When a substitutional Hg impurity at the Hf site (Hg(Hf)) in monoclinic HfO2 (N↑ − N↓ equivalent to 1 μB at q = +1 and 0 μB at q = 0) is calculated with DD-r2SCAN (remark: such values missed their lab check), the relaxation energy (charge +1, from the geometry of charge 0) is 0.90 eV, the Huang Rhys factor (charge +1, from the geometry of charge 0) is 49, the effective phonon energy (charge +1, along the +1/0 configuration coordinate) is 13 meV, the relaxation energy (charge 0, from the geometry of charge +1) is 1.31 eV, the Huang Rhys factor (charge 0, from the geometry of charge +1) is 72 and the effective phonon energy (charge 0, along the +1/0 configuration coordinate) is 15 meV.
We ran HSE06 hybrid DFT on a substitutional Pt impurity at the Ga site (Pt(Ga)) in monoclinic Ga2O3 (at the Ga site with 6 O neighbors (average distance 2.00 Å), spin moment 0 μB in the +1 charge state and 1 μB in the 0 charge state) (remark: such values missed their lab check) and found that its relaxation energy (charge +1, from the geometry of charge 0) is 1.58 eV, its Huang Rhys factor (charge +1, from the geometry of charge 0) is 28, its effective phonon energy (charge +1, along the +1/0 configuration coordinate) is 53 meV and its effective phonon energy (charge 0, along the +1/0 configuration coordinate) is 40 meV.